crystal & symmetry & system & theory & remark & result \\
\hline
Ga$_{4}$PtRu$_{2}$ & I4/mmm & Ir atom occupying a Pt lattice site, 1 out of 4 & TM & - & electronic DOS in a window of about ±0.4 eV centered on the Fermi energy 0.360 states/eV per atom \\
V5Cr & P63/mmc & neutral V vacancy (16-fold site), 36-atom cell & r²SCAN & - & electronic DOS in a window of about ±0.4 eV centered on the Fermi energy 0.919 states/eV per atom \\
BaLaRu2Ge2 & P4mm & Ni substituting for Ru, 1 in 8 & PBEsol & - & electronic DOS in a window of about ±0.4 eV centered on the Fermi energy 0.677 states/eV per atom \\
Ga$_{2}$Ni$_{5}$Si & I4/mmm & - & PBEsol & doubtful: the average over energy may be far from the value at the Fermi level itself, and can even change the other way & electronic DOS in a window of about ±0.4 eV centered on the Fermi energy 0.589 states/eV per atom \\
Fe$_{3}$Ge$_{2}$La & P6$_{3}$/mmc & In atom occupying a Ge lattice site, 1 out of 12 & optPBE-vdW & - & electronic DOS in a window of about ±0.4 eV centered on the Fermi energy 0.843 states/eV per atom; spin polarisation in the vicinity of the Fermi level -23.15 %; total spin moment per cell 28.27 Bohr magnetons; max. atomic spin moment m$_{s}$ 2.410 Bohr magnetons \\
GaTi$_{2}$ & I4/mmm & Sn atom occupying a Ga lattice site, 1 out of 9 & LDA & - & electronic DOS in a window of about ±0.4 eV centered on the Fermi energy 0.916 states/eV per atom \\
Sc2RuAgC & P4/mmm & Au substituting for Ru, 1 in 6 & HSE06 & - & electronic DOS in a window of about ±0.4 eV centered on the Fermi energy 0.343 states/eV per atom \\
CuHfSc & I4mm & neutral Hf self-interstitial, 27 atoms per supercell & PBEsol & - & electronic DOS in a window of about ±0.4 eV centered on the Fermi energy 0.983 states/eV per atom \\